compound, symmetry, case, functional, remark, result
ScAg3As2O8, C2/m, at 4 GPa, WC, -, "calculated direct gap E_g,dir 1.192 eV"
YAgSSe, Cmm2, +1.5% uniaxial strain along [010], HSE, -, calculated energy band gap 1.84 eV
Ga3N2As, P3m1, -, GGA-PBEsol, -, V/N 14.6 Å3/atom
Sn4ZnPbS2Te4, Cm, -, r²SCAN, without LO-TO splitting, top zone-centre optical mode 302 1/cm